Computed values

formula & space group & case & method & remark & a$_{iso}$(²⁷Al) [MHz] & b(²⁷Al) = (A$_{∥}$ − A$_{iso}$)/2 [MHz] \\
\hline
alpha-alumina & - & Fe-on-Al substitution, charge 0, spin 5/2, about C3 symmetry, nucleus: Al with 6 O at 1.84 to 1.97 Å, 3.22 Å from the atom with the most spin, mean of 3 alike & DD-PBE0 on HSE06 geometries & the isotropic part lacks core polarization & 0.76 & 0.63 \\
wurtzite AlN & P63mc & interstitial C, charge 0, spin 1, about Cs symmetry, nucleus: Al with 4 N at 1.92 to 1.96 Å, 2.49 Å from the atom with the most spin & DD-PBE0 on HSE06 geometries & the ground state is unsure; the isotropic part lacks core polarization & -3.96 & 1.75 \\